Calculations on the neutral Ir vacancy (V_Ir) in Co₃Ir₃MoW in P-6m2, no. 187 (24-atom cell, from the pure elements) with HSE06 (remark: doubtful: it includes the strain energy of another functional's geometry) yield a formation enthalpy of 3.48 eV.

With SCAN+rVV10, we obtain for NiIr in R-3m, no. 166 a density of states within about 0.2 eV of the Fermi energy of 1.252 states/eV per atom and a mean carrier speed at the Fermi energy of 4.053 10⁵ m/s.

With N12, we obtain for the neutral Zn vacancy (V_Zn) (site 1 of 3) in Zn₃Hg₂CdTe₆ in Cm, no. 8 (36-atom cell) a computed widest band gap in the vicinity of the Fermi level of 0.473 eV and a computed gap between the highest occupied and lowest unoccupied levels of 0.000 eV.

Calculations on a (100) slab of Sn₂InPdBa (about 10 Å thick (on the ordered crystal's own axes), with Ga for the outermost In) with HSE06 yield a computed band gap of 0.00 eV.

Calculations on a Ca₃STe₂(10-10) slab in P6₃/mmc, no. 194 (3.7 Å film) with r2SCAN yield an ionisation energy of 3.89 eV.

With LDA, we obtain for a neutral Co antisite on the Sn site (Co_Sn) in SnCo₂Mn in P4/mmm, no. 123 (32-atom cell, from the pure elements) (remark: doubtful: it includes the strain energy of another functional's geometry) a formation enthalpy of 1.60 eV.

Calculations on Ge4SeTeS2 in Pm with LDA (remark: doubtful: it includes the strain energy of another functional's geometry) yield a mixing enthalpy with respect to Pm Ge₄SeTe₃ and Pm Ge₄SeS₃ of 33.90 meV/atom.

With HSE06, we obtain for a Cs₂TeO₂F₄(010) slab in C2/m, no. 12 (12.5 Å film) an ionisation energy of 7.23 eV.

With r2SCAN+rVV10, we obtain for Al₂In₃Ti₃ in P-62m, no. 189 an E_form of -0.28 eV/atom.

With r2SCAN, we obtain for In-site Si (Si_In) (site 2 of 2) in In₄Ag₁₅Au in P4/mmm, no. 123 (1 in 8) a density of states within about 0.4 eV of the Fermi energy of 0.290 states/eV per atom.

With HSE06, we obtain for Sn₃Y₂Si in C222₁, no. 20 a density of states within about 0.4 eV of the Fermi energy of 0.371 states/eV per atom.

Calculations on Ga-site In (In_Ga) in Ga₄Pd₈Y in C2/m, no. 12 (1 in 8) with PBEsol (remark: doubtful: it relaxed to a cell whose proportions differ from the given one's by over 8%) yield a substitution energy E_sub of 0.82 eV.

Calculations on a neutral B antisite on the As site (B_As) (site 7 of 8) in AlGa₆BAs₈ in Pm, no. 6 (32-atom cell, from the pure elements) with PBEsol (remark: doubtful) yield a formation enthalpy of 2.50 eV.

With r2SCAN, we obtain for a FeHfGe(100) slab in I4/mmm, no. 139 (5.6 Å film) a density of states within about 0.2 eV of the Fermi energy of 0.559 states/eV per atom, a near-EF spin polarization of -19.62 % and a largest local magnetic moment (spin contribution) of 2.508 μ_B.

Calculations on a neutral Cu antisite on the Hf site (Cu_Hf) in HfCu₂SSe₂ in P-1, no. 2 (24-atom cell, from the pure elements) with vdW-DF3-opt1 (remark: doubtful: it includes the strain energy of another functional's geometry) yield a formation enthalpy of 4.69 eV.

With HSE12s, we obtain for TiFeIrGa in F-43m a computed band gap of 1.72 eV.

With r2SCAN, we obtain for Ba-site Cs (Cs_Ba) in baryte (barium sulphate) (1 in 8) a unit-cell edge length a of 9.006 Å, a b-axis length of 5.502 Å, a unit-cell parameter c of 7.242 Å, a ⟨dNN⟩ (dopant site, 10-fold coordination) of 3.068 Å and a ΔV/V (per-atom volumes) of 2.965 %.

Calculations on a VK₂Cl₃F(010) slab in Immm, no. 71 (12.2 Å film) with HSE06 (remark: not the ground state) yield an ionisation energy of 4.30 eV.

With r2SCAN, we obtain for Zr₄Hf₂CN₅ in Pmmm, no. 47 a density of states within about 0.4 eV of the Fermi energy of 0.301 states/eV per atom.

Calculations on Pd₂Fe₃ in P4/mmm, no. 123 with rMS-RPBEl yield a density of states within about 0.4 eV of the Fermi energy of 0.694 states/eV per atom, a near-EF spin polarization of -57.95 % and a largest local magnetic moment (spin contribution) of 3.178 μ_B.

With r2SCAN, we obtain for a Cu₃Ag₂Co(11-20) slab in P-3m1, no. 164 (8.0 Å film) a nearest-neighbor distance averaged over all atoms of 2.495 Å, a slab thickness between the outermost nuclei of 7.178 Å and a separation of the closest pair of atoms of 2.251 Å.

With r2SCAN, we obtain for Si-site Ni (Ni_Si) in ZnAg₂SiO₄ in Pc, no. 7 (1 in 4) a total spin magnetic moment of the cell of 4 μ_B and a largest local magnetic moment (spin contribution) of 1.964 μ_B.

With HSEsol, we obtain for the (11-20) surface of MnRh3Ga2 in P-3m1 (8.5 Å film) a density of states within about 0.2 eV of the Fermi energy of 0.253 states/eV per atom, a near-EF spin polarization of -9.92 % and a largest local magnetic moment (spin contribution) of 4.379 μ_B.

Calculations on the neutral Sc vacancy (V_Sc) in Zn₂AgSc in Fm-3m, no. 225 (32-atom cell) with r2SCAN-L yield a density of states within about 0.4 eV of the Fermi energy of 0.456 states/eV per atom.